| crystal | symmetry | case | functional | remark | highest zone-center phonon frequency [cm⁻¹] |
|---|---|---|---|---|---|
| lanthanum nickel borocarbide | I4/mmm | fixed LaIr₂B₂C cell | GGA-PBEsol | without LO-TO splitting | 1130 |